Computed values

| formula | space group | system | functional | result |
|---|---|---|---|---|
| Pb2GeS4 | #72 | - | r2SCAN | formation enthalpy -0.50 eV atom⁻¹ |
| half-Heusler HfIrSb | - | - | r²SCAN+rVV10 | atomic volume 20.6 A^3/atom |
| BaMgScF7 | #38 | - | r2SCAN | ion-clamped dielectric constant 2.32; frequency of the lowest-lying optic mode at the zone centre 47 1/cm; highest Γ-point phonon frequency including LO–TO splitting 636 1/cm; mean polar phonon frequency 93 1/cm |
| rock salt zirconium monophosphide | - | - | PBEsol | thermal pressure coefficient at 300 K (PBEsol) 3.67 MPa/K; magnitude of the average linear CTE at 300 K from PBEsol 8.5 ppm/K |
| AsSeI | P3m1 | - | r2SCAN | formation enthalpy -0.13 eV atom⁻¹ |
| TlMnCrCl6 | #216 | - | r²SCAN+U+rVV10 | electron DOS mass 0.85 m0; smallest splitting between the lowest and next conduction bands near the conduction band minimum 1.33 eV; lightest principal electron mass 0.65 m0; maximum directional electron effective mass 0.65 m0; CB to CB+1 separation ΔE at the CBM k-point 1.55 eV; hole density-of-states effective mass 6.90 m0 |
| Tl3NbO4 | #173 | - | r2SCAN | crystal density 6.48 g cm⁻³; ΔE vs. competing phases -28 meV/atom; E_coh 4.74 eV atom⁻¹ |
| Pd3Hg | #139 | - | r2SCAN | atomic volume 16.1 A^3/atom |
| Zr2SeS2 | #12 | wavelength: 633, thickness: 200 | PBEsol | lowest of the three principal plasma energies 3.17 eV; ratio of the second-largest to the largest principal plasma energy 0.96; optical reflectivity at a wavelength of 633 nm 33 %; plasmonic quality factor −ε_1/ε_2 at 633 nm 0.00; CIELAB L* 61; redness (a*) 2 |
| Na5Hf2F13 | #12 | - | r2SCAN | magnetization M 0.00 μB per atom |
| Cs5Lu3Sn8O23 | P-1 | - | r2SCAN | theoretical smallest valence-to-conduction band separation at the same k-point 2.91 eV |
| potassium iodate (KIO3) | #33 | - | r²SCAN, for one domain at 0 K | magnitude of the longitudinal piezoelectric coefficient d_33 along c 22.4 pC/N |
| Pd2AgAuH2 | #65 | - | linear response in PBEsol | λ 0.50 |
| Tl4(BO3)Cl | #38 | - | r2SCAN | atomic volume 25.3 A^3/atom |
| Li3Cu2In5O10 | #160 | - | r2SCAN | formation enthalpy -1.68 eV atom⁻¹ |
| Li3Tl2Pb | #164 | - | PBEsol, quasi-harmonic to first order | mean linear thermal expansivity at 300 K calculated with the PBEsol functional 34.6 ppm/K; GGA-PBEsol mean Grüneisen coefficient at 300 K 1.73; (∂P/∂T)_V at 300 K from PBEsol 3.27 MPa/K |
| germyl chloride (GeH3Cl) | #36 | - | r²SCAN+D4 | formation enthalpy -0.25 eV atom⁻¹ |
| NaPd3Si2 | #74 | (001) slab | PBEsol | specific surface energy 1.36 J/m2 |
| BaTe2O5 | P212121 | - | r2SCAN | atomic volume 18.0 A^3/atom |
| SrYS2 | #166 | - | r²SCAN, for the best-conducting or the mean polarisation | first plasmon energy E_p (best-conducting or mean polarisation) 2.17 eV |
| TlAgI2 | #140 | - | r²SCAN+rVV10 | electron DOS mass 0.46 m0; lightest principal electron mass 0.32 m0; maximum directional electron effective mass 0.57 m0; CB to CB+1 separation ΔE at the CBM k-point 1.44 eV; hole density-of-states effective mass 0.74 m0; effective hole mass m_h* along the direction of smallest mass 0.62 m0 |
| GaGe2P | #160 | - | HSE06 | theoretical E_g 1.17 eV |
| Na3TeF | #221 | - | r2SCAN | magnetization M 0.00 μB per atom |
| Ti2ZnB2 | #65 | - | r2SCAN | formation enthalpy -0.77 eV atom⁻¹ |